[DFT (r2SCAN)] Mo3Si (Pm-3n), dissolved Pd, rich limits set by the pure elements or spontaneous vacancies, ignoring other compounds (remark: this method missed its lab check; this route is in doubt): Mo-rich equilibrium activation enthalpy of diffusion via V_Mo, with its most stable site as the zero of energy = 5.45 eV, Q (V_Mo mechanism, equilibrium, Si-rich, from the most stable site) = 3.73 eV
[DFT (r2SCAN)] AlMo3 (Pm-3n), dissolved Li, element-rich limits at μi = μi(pure element) or where a vacancy formation energy reaches zero, other compounds neglected (remark: this method missed its lab check; this route is in doubt): Mo-rich equilibrium activation enthalpy of diffusion via V_Mo, with its most stable site as the zero of energy = 6.76 eV, Q (V_Mo mechanism, equilibrium, Al-rich, from the most stable site) = 5.67 eV